{"compound": "AlAsO₄", "space_group": "Cmmm", "method": "r2SCAN+rVV10", "shear modulus [GPa]": 162, "Young's modulus of elasticity [GPa]": 397}